Calculated properties

cesium thallium iodide (CsTlI2) (space group P4/mmm) by GW (G0W0 from PBE) → theoretical band gap 4.07 eV
CdZn5O6 (space group Cm) by revPBE → volume 13.2 Å³ per atom
ordered Si0.5Ge0.25Sn0.25 (space group P3m1), -2.25% [1-100] uniaxial strain by PET-OMAD-S (machine-learned potential) → lowest optical phonon at the zone centre (negative if imaginary) 47.08 cm⁻¹
ordered MnSe0.5Te0.5 (space group P-6m2) by AM05 (remark: doubtful) → density of states within about 0.2 eV of the Fermi level 0.232 states/eV per atom
VAsF (space group P3m1) by PBE+D2 → density of states within about 0.2 eV of the Fermi level 0.611 states/eV per atom
HfTi2N3 (space group P21/m) by DFT-PBE → density 8.445 g/cm³, mean distance to the nearest neighbour 2.136 Å, lattice constant a 5.353 Å, lattice constant b 3.084 Å, lattice constant c 7.534 Å, β of the conventional cell 90.29 °
Zr2As3PS12 (space group Pm) by DFT-PBE → hole mass (harmonic mean over directions) 0.899 m_e
titanium niobium nitride (TiNbN2) (space group R-3m) by MACE-MPA-0 (machine-learned potential) → energy relative to the P4/mmm order -38.36 meV/atom
Ni4TiSiO8 (space group F-43m) by RPBE → theoretical band gap 1.00 eV
HfSnS2Se2, sheet by AM05 → theoretical band gap 0.00 eV
TiNbCN (space group P4/mmm) by DFT-PBEsol → volume 10.2 Å³ per atom
ZnHgBr4, sheet, +1.2% biaxial strain in its plane by PBE+D4 → ionization potential 6.84 eV